First-principles data

ordered Ta₀.₅Nb₀.₅Mn₂ (F4̄3m), neutral Mn(Nb) defect, supercell size: 24 atoms by DFT-PBEsol → mean density of states in a window of roughly ±0.4 eV centred on EF 1.414 states/eV per atom, spin polarisation in the vicinity of the Fermi level -5.40 %, maximum atom-resolved spin moment 2.709 μB
ordered Sn₀.₂₅Ge₀.₂₅Si₀.₅O₂ (Imm2), neutral Va(O) defect (site 3 of 4), 36-atom cell, chemical potentials of the pure elements by MACE-MPA-0 (machine-learned potential) → formation enthalpy 4.77 eV
calcium nitride chloride (P3̄m1) by DFT-PBE → a 3.622 Å, unit-cell edge length c 6.899 Å, ρ_calc 2.747 g/cc, mean nearest-neighbor separation 2.588 Å, minimum nearest-neighbour distance 2.441 Å
CaHfAs2 (R-3m), W substituting for Hf, under -0.5% of biaxial strain in the (0001) plane ({111} on the underlying cubic axes), 1 in 7 by PET-OMAD-S (machine-learned potential) → substitutional energy 3.56 eV
ordered Ba₀.₂₅Sr₀.₂₅Ca₀.₅TiO₃ (I4/mmm) by DFT-r2SCAN → maximum phonon frequency at Γ (simulation cell) 853.9 1/cm
ordered Hf₀.₅Ti₀.₅O₂ (Pmc2₁), neutral Va(Hf) defect, supercell size: 24 atoms by DFT-PBEsol (remark: doubtful) → maximum atom-resolved spin moment 0.789 μB
Ta3VZr4C4N4 (P3m1) by DFT-PBEsol → mean density of states in a window of roughly ±0.4 eV centred on EF 0.630 states/eV per atom, spin polarisation in the vicinity of the Fermi level 1.52 %
La₂PbS₄ (I4̄2d) by DFT-PBEsol → a 8.685 Å, unit-cell edge length c 8.643 Å
Ir₃Pt (P6₃/mmc), (0001) facet, d_slab = 9.0 Å by DFT-r2SCAN → WF 5.61 eV
GeSc₂Te₄ (I4̄m2), neutral Va(Sc) defect (site 1 of 2), 35-atom cell, chemical potentials of the pure elements by DFT-r2SCAN → formation enthalpy 4.11 eV
magnesium orthosilicate (Fd3̄m), neutral Va(Mg) defect, supercell size: 56 atoms by r²SCAN+D3(BJ) → total spin magnetic moment of the cell 2 μB, maximum atom-resolved spin moment 0.199 μB
Fe2PtNi (Cmmm) by DFT-PBEsol → mean density of states in a window of roughly ±0.4 eV centred on EF 0.794 states/eV per atom, spin polarisation in the vicinity of the Fermi level -33.73 %, maximum atom-resolved spin moment 2.712 μB
magnesium silicon nitride (R3m), (112̄0) facet, d_slab = 9.2 Å by DFT-r2SCAN → IP 4.85 eV
indium(I) chloride (Cmcm), (100) facet, d_slab = 4.3 Å by HSE06@PBE → calculated direct gap Eg,dir 3.295 eV
In2PAs (R3m), neutral In interstitial, 32-atom cell, from the pure elements by BLYP (remark: doubtful: it includes the strain energy of another functional's geometry) → formation enthalpy 4.36 eV
ordered Sn₀.₂₅Ge₁.₇₅C (Cm), Ga(C) defect (site 2 of 4), 8.33% Ga substitution by DFT-PBE → mean density of states in a window of roughly ±0.4 eV centred on EF 0.109 states/eV per atom